Simulation summary

Calculations on Rb4PCl (Pmn21) with PET-OMat-S (machine-learned potential) yield an E_f of -0.78 eV per atom.

Calculations on In6AlP2As5 (#8) with PET-OMAD-S+D3(BJ) (machine-learned potential) yield an E_f of -0.16 eV per atom.

Calculations on InSbSeTe2 (#160) with revPBE+D3 (remark: doubtful: it includes the strain energy of another functional's geometry) yield an E_f of -0.31 eV per atom.

Calculations on a freestanding sheet of HfSn2Te5Se with DFT (PBEsol) yield an E_f of -0.35 eV per atom.

With DFT (PBEsol), we obtain for AuCdSn8 (#21) an E_f of -0.05 eV per atom.

With vdW-DF-C09, we obtain for rubidium hexafluorohafnate (#164) an E_f of -3.80 eV per atom.

With revPBE, we obtain for Pt2GeSi (P21/m) (remark: doubtful: it includes the strain energy of another functional's geometry) an E_f of -0.52 eV per atom.

With MACE-MPA-0 (machine-learned potential), we obtain for AlGa3P2As2 (#6) an E_f of -0.43 eV per atom.

With r2SCAN meta-GGA, we obtain for TaNb5O15 (#1) an E_f of -2.87 eV per atom.

With WC, we obtain for Ga2AlN2P (#8) (remark: doubtful: it includes the strain energy of another functional's geometry) an E_f of -0.61 eV per atom.

With DFT (PBE), we obtain for GaAl4As4P (I-4) (remark: doubtful: it includes the strain energy of another functional's geometry) an E_f of -0.48 eV per atom.

With DFT-LDA, we obtain for InAl3Ga2As6 (#156) (remark: doubtful: it includes the strain energy of another functional's geometry) an E_f of -0.35 eV per atom.

With DFT (PBEsol), we obtain for ordered AlAs0.75P0.25 (#215) (remark: doubtful: it includes the strain energy of another functional's geometry) an E_f of -0.47 eV per atom.

Calculations on a freestanding sheet of ordered InSe0.5S0.5 (#160) (number of layers: 1) with DFT-LDA (remark: doubtful: it includes the strain energy of another functional's geometry) yield an E_f of -0.52 eV per atom.

Calculations on In3PAsSb (#8) with r2SCAN meta-GGA yield an E_f of -0.31 eV per atom.

Calculations on Al2In2AsSb3 (#35) with PET-OMAD-S+D3(BJ) (machine-learned potential) yield an E_f of -0.05 eV per atom.

Calculations on a freestanding sheet of InGaSeTe (#160) (number of layers: 1) with PBE+D3(BJ) yield an E_f of -0.32 eV per atom.

With r2SCAN meta-GGA, we obtain for Sc2In4O9 (#8) (remark: doubtful: it includes the strain energy of another functional's geometry) an E_f of -2.42 eV per atom.

Calculations on ordered Hf0.5Zr0.5Cl4 (#3) with PBE+D3(BJ) yield an E_f of -1.93 eV per atom.

With PET-MAD-S 1.6 (machine-learned potential), we obtain for SrCdSi3 (#107) an E_f of -0.06 eV per atom.

With PET-OMAD-S (machine-learned potential), we obtain for WSiC2 (#156) an E_f of 0.32 eV per atom.

Calculations on ScAlB2N4 (#6) with MACE-MPA-0 (machine-learned potential) yield an E_f of -1.03 eV per atom.

With DFT-LDA, we obtain for a freestanding sheet of NbWTe3S an E_f of -0.40 eV per atom.

Calculations on Na2NiF6 (Fm-3m) with DFT (PBE) yield an E_f of -2.10 eV per atom.

Calculations on ZnSiPAs (#9) with r2SCAN meta-GGA yield an E_f of -0.34 eV per atom.

With MACE-MPA-0 (machine-learned potential), we obtain for CdZnSiO4 (Imma) an E_f of -1.92 eV per atom.

Calculations on a freestanding sheet of 3R-MoSSe (#160) (number of layers: 1) with PET-OMAD-S+D3(BJ) (machine-learned potential) yield an E_f of -0.73 eV per atom.

With r2SCAN meta-GGA, we obtain for Cu7Ni5Al4 (#215) an E_f of -0.29 eV per atom.

With DFT (PBEsol), we obtain for RuPt3 (Imm2) an E_f of 0.10 eV per atom.

With DFT (PBEsol), we obtain for Mo2Cr (#139) an E_f of 0.08 eV per atom.

Calculations on GaAlAsSb (#160) with PET-OMat-S (machine-learned potential) yield an E_f of -0.26 eV per atom.

With DFT (PBEsol), we obtain for InGaAl2Se6 (R3) an E_f of -0.61 eV per atom.